When C on Si's site next to Ga on Si's site in alpha-quartz SiO2 (space group P3221) (in its lowest form at each charge) is calculated with HSE06 (remark: the supercell may bias an open shell's anisotropy; not checked against measurements), the slope of the formation energy with tensile biaxial strain in the (001) plane (charge 0) is 9 meV/%, the slope of the formation energy with tensile strain under uniaxial stress along [100] (charge 0, minimum over orientations) is -35 meV/% and the slope of the formation energy with tensile strain under uniaxial stress along [100] (charge 0, maximum over orientations) is 78 meV/%.
We ran HISS + transition-state theory with a kT/h prefactor on an O_3≡Si• defect near the SiO2/Si(001) interface (model 3) (3.6 Å into the amorphous SiO2 from interface 2, total charge 0, reaction: Si-H + H2O → Si-OH + H2) (remark: one path at one site in one model; an end point may not be fully relaxed; not checked against measurements) and found that its log10 of the zero-point-corrected forward rate per second (at 125 °C) is -6.7, its log10 of the zero-point-corrected forward rate per second (at 400 °C) is 1.5, its log10 of the zero-point-corrected reverse rate per second (at 125 °C) is -17.3 and its log10 of the zero-point-corrected reverse rate per second (at 400 °C) is -4.7.
When Os on Zn's site in wurtzite ZnO (space group P63mc) (net spin 2 μB at charge +2 and 3 μB at charge +1, in a metastable form at charge +2) is calculated with r2SCAN (remark: the spin is unsure), the mass-weighted displacement ΔQ between the charge states (+2/+1) is 5.11 amu^½ Å and the largest displacement of an atom between the charge states (+2/+1) is 0.27 Å.
When a single W atom adsorbed on the Ir(111) surface at a biaxial tensile strain of 3% is calculated with r2SCAN+rVV10 (remark: this method missed its lab check on metal adatoms; the program warned about an electronic state), the adsorption energy from the free atom (negative if bound) is -7.288 eV.
We ran HSE06 ΔSCF on r2SCAN geometries on a nearest-neighbor Y_Al–H_i pair in aluminum nitride (charge -1, atom: Al with 1 H at 1.76 Å and 4 N at 1.88 to 1.96 Å, 1.8 Å from the defect) (remark: such values missed their lab check, which had only other elements) and found that its core-level Al 2p binding-energy shift (relative to the perfect crystal) is -0.81 eV.
When a nearest-neighbor La_Zr–H_i pair in zircon-type ZrSiO4 (charge +2, spin 1, about C1 symmetry, nucleus: Zr with 8 O at 2.05 to 2.31 Å, 8.31 Å from the atom with the most spin) is calculated with PBEsol on HSE06 geometries (remark: the defect's images may have set the spin's place), the quadrupole coupling eQVzz/h of ⁹¹Zr is -27.9 MHz and the net spin on the atom (in its Voronoi cell) is -0.010 electrons.
When the ethyl-to-ethylidene step CpRu(CO)2Et* → CpRu(CO)2(CHCH3)* + H* on Ru(0001) with a precoverage of 5.0 C2H5 per square nanometre (slab cell with a surface area of 1.59 nm²) is calculated with rev-vdW-DF2 (remark: this method missed its lab check on clean surfaces' barriers; the layer rearranges into a higher form than its reference, and a lower one may exist; the search may have missed a lower arrangement of the layer; it binds differently on the clean surface), the energy of the transition state less that on the clean surface, both relative to the gas is 1.98 eV.
We ran PBE0-D3(BJ)/SMD//B3LYP-D4 on aqueous cleavage of the Ge-O bond in Ge(GeH3)2(OH)-OGeH3 (cluster model of germanium's native oxide) by HF (associative attack at 1 molar etchant, with 3 more water molecules included explicitly) (remark: this method missed its lab check) and found that its Gibbs energy barrier at 25 °C (largest rise from the reactants or any minimum reached first) is 53.1 kJ/mol and its log10 of the Eyring rate per bond in s⁻¹ (25 °C, 1 mol/L of etchant) is 3.5.